Relaxed structures from a DFT study of O on Ge's site in Ge (Fd-3m); at the measured lattice

They can include metastable forms, forms that only their symmetry keeps from distorting, and reference structures, such as a clean host or a free molecule. Many lattices were held, and may come from another functional. Learned potentials proposed many of the starting structures, and made any amorphous part.

A supercell with the defect (63 Ge and 1 O atoms, charge -1, net moment 1 μB), relaxed in r2SCAN:
64
Lattice="-11.3141 0.0001 0 -0.0001 11.3155 0 0 0 -11.3156" pbc="T T T"
Ge -7.741 3.574 -10.653
Ge -4.632 6.683 -10.715
Ge -10.659 0.655 -10.631
Ge -4.932 0.669 -10.59
Ge -2.164 3.571 -10.592
Ge -10.645 6.383 -10.59
Ge -2.424 8.891 -10.639
Ge -7.743 9.152 -10.592
Ge -6.368 2.12 -9.224
Ge -0.711 2.138 -9.225
Ge -9.194 4.947 -9.224
Ge -3.581 5.017 -9.207
Ge -6.297 7.734 -9.207
Ge -0.754 7.794 -9.183
Ge -9.176 10.605 -9.225
Ge -3.521 10.561 -9.183
Ge -7.776 0.714 -7.789
Ge -2.107 0.712 -7.8
Ge -10.6 3.538 -7.789
Ge -4.946 3.543 -7.815
Ge -7.771 6.369 -7.815
Ge -10.602 9.209 -7.8
Ge -2.108 6.331 -7.747
Ge -4.984 9.208 -7.747
Ge -9.197 2.117 -6.369
Ge -3.539 2.13 -6.398
Ge -6.397 4.918 -6.405
Ge -9.184 7.776 -6.398
Ge -3.535 7.78 -6.369
Ge -0.675 10.64 -6.39
Ge -0.69 4.93 -6.335
Ge -6.385 10.625 -6.335
Ge -4.958 0.751 -4.952
Ge -4.984 6.331 -5.006
Ge -10.564 6.357 -4.952
Ge -2.091 9.224 -4.998
Ge -10.595 0.719 -4.919
Ge -7.787 3.527 -4.934
Ge -2.117 3.508 -4.937
Ge -7.807 9.198 -4.937
Ge -3.593 4.923 -3.574
Ge -6.392 7.722 -3.574
Ge -0.654 7.82 -3.603
Ge -3.495 10.661 -3.603
Ge -6.38 2.124 -3.5
Ge -0.722 2.106 -3.495
Ge -9.191 4.935 -3.5
Ge -9.209 10.594 -3.495
Ge -2.272 6.545 -2.298
Ge -4.769 9.043 -2.298
Ge -7.729 0.639 -2.084
Ge -2.114 0.667 -2.073
Ge -10.675 3.586 -2.084
Ge -4.973 3.557 -2.079
Ge -7.758 6.342 -2.079
Ge -10.647 9.201 -2.073
O -3.366 7.949 -1.886
Ge -9.205 2.109 -0.694
Ge -3.543 2.115 -0.699
Ge -0.85 5.078 -0.711
Ge -9.199 7.772 -0.699
Ge -6.237 10.466 -0.711
Ge -6.234 5.081 -0.62
Ge -0.862 10.454 -0.591

A supercell with the defect (63 Ge and 1 O atoms, charge -1, net moment 1 μB), relaxed in HSE06:
64
Lattice="-11.3141 0.0001 0 -0.0001 11.3155 0 0 0 -11.3156" pbc="T T T"
Ge -7.731 3.584 -10.654
Ge -4.637 6.678 -10.652
Ge -10.658 0.656 -10.629
Ge -4.932 0.666 -10.602
Ge -2.153 3.572 -10.599
Ge -10.648 6.383 -10.602
Ge -2.445 8.87 -10.63
Ge -7.743 9.162 -10.599
Ge -6.366 2.116 -9.23
Ge -0.706 2.14 -9.222
Ge -9.199 4.948 -9.23
Ge -3.557 5.004 -9.187
Ge -6.311 7.758 -9.188
Ge -0.752 7.79 -9.186
Ge -9.174 10.609 -9.222
Ge -3.525 10.563 -9.186
Ge -7.776 0.715 -7.787
Ge -2.111 0.708 -7.805
Ge -10.599 3.538 -7.787
Ge -4.951 3.531 -7.816
Ge -7.784 6.364 -7.816
Ge -10.606 9.205 -7.805
Ge -2.1 6.334 -7.74
Ge -4.981 9.216 -7.74
Ge -9.193 2.122 -6.365
Ge -3.537 2.124 -6.395
Ge -6.398 4.917 -6.415
Ge -9.191 7.778 -6.395
Ge -3.533 7.783 -6.37
Ge -0.671 10.645 -6.395
Ge -0.685 4.934 -6.332
Ge -6.381 10.631 -6.332
Ge -4.987 6.328 -5.02
Ge -2.089 9.227 -5.005
Ge -10.595 0.719 -4.921
Ge -4.956 0.746 -4.943
Ge -7.784 3.53 -4.935
Ge -2.115 3.505 -4.943
Ge -10.568 6.359 -4.943
Ge -7.81 9.2 -4.943
Ge -3.592 4.922 -3.592
Ge -6.393 7.723 -3.592
Ge -0.658 7.832 -3.596
Ge -3.483 10.658 -3.596
Ge -6.37 2.132 -3.498
Ge -0.715 2.111 -3.495
Ge -9.182 4.944 -3.498
Ge -9.203 10.6 -3.495
Ge -2.289 6.547 -2.312
Ge -4.769 9.026 -2.312
Ge -7.722 0.641 -2.087
Ge -2.108 0.669 -2.071
Ge -10.673 3.593 -2.087
Ge -4.962 3.563 -2.08
Ge -7.752 6.353 -2.08
Ge -10.645 9.207 -2.071
O -3.478 7.837 -1.834
Ge -9.197 2.117 -0.699
Ge -3.537 2.12 -0.7
Ge -0.857 5.092 -0.726
Ge -9.195 7.778 -0.7
Ge -6.223 10.458 -0.726
Ge -6.214 5.101 -0.625
Ge -0.863 10.453 -0.586

A supercell with the defect (63 Ge and 1 O atoms, charge -1, net moment 1 μB), relaxed in PBEsol:
64
Lattice="-11.3141 0.0001 0 -0.0001 11.3155 0 0 0 -11.3156" pbc="T T T"
Ge -4.587 6.728 -10.769
Ge -7.738 3.576 -10.657
Ge -2.487 8.828 -10.726
Ge -10.661 0.654 -10.633
Ge -4.926 0.665 -10.583
Ge -2.172 3.569 -10.579
Ge -10.649 6.389 -10.583
Ge -7.745 9.143 -10.579
Ge -6.37 2.116 -9.226
Ge -0.715 2.13 -9.222
Ge -9.198 4.945 -9.226
Ge -3.607 5.032 -9.225
Ge -6.282 7.708 -9.225
Ge -0.778 7.823 -9.215
Ge -3.492 10.538 -9.215
Ge -9.184 10.601 -9.222
Ge -7.775 0.712 -7.787
Ge -2.112 0.701 -7.797
Ge -10.602 3.539 -7.787
Ge -4.942 3.548 -7.819
Ge -2.104 6.337 -7.765
Ge -7.767 6.373 -7.819
Ge -10.613 9.203 -7.797
Ge -4.977 9.211 -7.765
Ge -9.201 2.114 -6.368
Ge -3.534 2.133 -6.405
Ge -6.401 4.914 -6.407
Ge -9.182 7.781 -6.405
Ge -3.538 7.777 -6.381
Ge -0.677 10.638 -6.382
Ge -0.697 4.933 -6.341
Ge -6.381 10.619 -6.341
Ge -4.956 0.759 -4.956
Ge -4.98 6.335 -5.009
Ge -10.555 6.359 -4.956
Ge -2.094 9.221 -4.989
Ge -10.594 0.72 -4.906
Ge -7.787 3.527 -4.931
Ge -2.117 3.514 -4.933
Ge -7.8 9.198 -4.933
Ge -3.596 4.928 -3.567
Ge -6.387 7.719 -3.567
Ge -0.647 7.812 -3.603
Ge -3.503 10.669 -3.603
Ge -6.386 2.116 -3.497
Ge -0.726 2.106 -3.487
Ge -9.198 4.929 -3.497
Ge -9.208 10.589 -3.487
Ge -2.266 6.549 -2.284
Ge -4.766 9.05 -2.284
Ge -7.724 0.633 -2.069
Ge -2.106 0.661 -2.059
Ge -10.682 3.59 -2.069
Ge -4.98 3.558 -2.073
Ge -7.757 6.335 -2.073
Ge -10.653 9.209 -2.059
O -3.301 8.014 -1.849
Ge -9.208 2.106 -0.691
Ge -3.548 2.112 -0.703
Ge -0.859 5.077 -0.704
Ge -9.202 7.767 -0.703
Ge -6.238 10.457 -0.704
Ge -6.228 5.087 -0.603
Ge -0.878 10.438 -0.56

A supercell with the defect (63 Ge and 1 O atoms, charge -1, net moment 1 μB), relaxed in RPBE:
64
Lattice="-11.3141 0.0001 0 -0.0001 11.3155 0 0 0 -11.3156" pbc="T T T"
Ge -4.578 6.737 -10.783
Ge -7.739 3.576 -10.665
Ge -2.503 8.812 -10.728
Ge -10.664 0.65 -10.636
Ge -4.924 0.662 -10.582
Ge -2.178 3.57 -10.579
Ge -10.653 6.391 -10.582
Ge -7.744 9.138 -10.579
Ge -6.374 2.115 -9.23
Ge -0.713 2.134 -9.224
Ge -9.2 4.941 -9.231
Ge -3.613 5.039 -9.229
Ge -6.276 7.702 -9.229
Ge -0.782 7.826 -9.212
Ge -3.489 10.534 -9.212
Ge -9.181 10.603 -9.224
Ge -7.776 0.712 -7.786
Ge -2.108 0.702 -7.801
Ge -10.602 3.539 -7.786
Ge -4.948 3.549 -7.825
Ge -2.105 6.334 -7.764
Ge -7.766 6.367 -7.826
Ge -10.613 9.207 -7.801
Ge -4.981 9.211 -7.765
Ge -9.202 2.113 -6.366
Ge -3.533 2.137 -6.413
Ge -6.406 4.909 -6.405
Ge -9.178 7.782 -6.413
Ge -3.537 7.778 -6.382
Ge -0.674 10.642 -6.38
Ge -0.695 4.934 -6.337
Ge -6.381 10.621 -6.337
Ge -4.956 0.768 -4.96
Ge -4.981 6.334 -5.014
Ge -10.546 6.359 -4.96
Ge -2.094 9.221 -4.992
Ge -10.593 0.721 -4.902
Ge -7.79 3.524 -4.926
Ge -2.117 3.512 -4.933
Ge -7.802 9.198 -4.933
Ge -3.599 4.925 -3.568
Ge -6.39 7.716 -3.568
Ge -0.639 7.815 -3.608
Ge -3.5 10.676 -3.608
Ge -6.386 2.117 -3.492
Ge -0.727 2.106 -3.482
Ge -9.197 4.929 -3.492
Ge -9.208 10.588 -3.482
Ge -2.256 6.542 -2.289
Ge -4.773 9.059 -2.289
Ge -7.72 0.628 -2.065
Ge -2.104 0.656 -2.054
Ge -10.687 3.595 -2.065
Ge -4.981 3.559 -2.069
Ge -7.756 6.334 -2.069
Ge -10.658 9.212 -2.054
O -3.284 8.032 -1.834
Ge -9.21 2.104 -0.697
Ge -3.548 2.111 -0.703
Ge -0.865 5.082 -0.7
Ge -9.204 7.767 -0.703
Ge -6.233 10.45 -0.7
Ge -6.221 5.094 -0.597
Ge -0.888 10.427 -0.547
